DFT results

At the PET-OMat-S (machine-learned potential) level, a substitutional cobalt impurity at the platinum site (Co_{Pt}) in TaMoRu3Pt3 (P-6m2, no. 187) (1 in 9) shows a ΔE_sub of 0.53 eV. At the MS1 level, a substitutional antimony impurity at the silicon site (Sb_{Si}) in BaAu2SiSe4 (I222, no. 23) (1 in 4) (remark: doubtful: it includes the strain energy of another functional's geometry) shows a ΔE_sub of 1.56 eV. According to DFT-r2SCAN, a substitutional hafnium impurity at the niobium site (Hf_{Nb}) in Sr3Nb4O12 (Im-3, no. 204) (1 in 8) has a ΔE_sub of -2.33 eV. According to DFT-PBEsol, a substitutional molybdenum impurity at the niobium site (Mo_{Nb}) (next to 2 Au and 12 Nb) in Nb3Au2 (I4/mmm, no. 139) (1 in 15) has a ΔE_sub of 0.02 eV.